1. baddeleyite-type HfO$_2$, Sn–vacancy complex (Sn$_{\mathrm{Hf}}$–Vac$_{\mathrm{Hf}}$): DFT-HSE06 (remark: the host may rearrange around Sn_Hf–v_Hf(0); Sn_Hf–v_Hf can rearrange into a lower defect; the host may rearrange around v_Hf(0)) binding energy (positive if they attract) (Sn_Hf(0) + v_Hf(0) → Sn_Hf–v_Hf(0)) -0.65 eV
2. low quartz (SiO$_2$), Ga–Cu complex (Ga$_{\mathrm{Si}}$–Cu$_{\mathrm{i}}$): DFT-r2SCAN binding energy (positive if they attract) (Ga_Si(0) + Cu_i(+1) → Ga_Si–Cu_i(+1)) 2.53 eV, binding energy (positive if they attract) (Ga_Si(-1) + Cu_i(+1) → Ga_Si–Cu_i(0)) 1.43 eV